Simulation summary

crystal  case  method  remark  bulk energy of the parent phase with respect to monoclinic P21/c bulk [meV per cation]
freestanding ZrO$_{2}$ membrane with (111) faces and 5 cation layers, derived from the centrosymmetric Pbcn polymorph  Miller indices referred to a 5.0 × 5.6 × 5.2 Å cell, 4 H$_{2}$O adsorbed per 48 Å² surface cell on each side  one-shot HSE06 on r2SCAN+rVV10 orbitals and geometries  not checked against measurements  108.6
free-standing HfO$_{2}$ slab (parent phase: tetragonal P42/nmc, orientation: (001), cation layers: 6)  Miller indices referred to a 3.6 × 3.6 × 5.2 Å cell, 4 H$_{2}$O adsorbed per 25 Å² surface cell on each side  one-shot HSE06 on r2SCAN+rVV10 orbitals and geometries  not checked against measurements  155.5
freestanding Hf$_{0.5}$Zr$_{0.5}$O$_{2}$ membrane with (001) faces and 2 cation layers, derived from the centrosymmetric Pbcn polymorph  indices in the a, b, c = 5.0, 5.7, 5.2 Å setting, Hf/Zr alternating plane by plane, adsorbate-free  r2SCAN+rVV10  not checked against measurements  131.8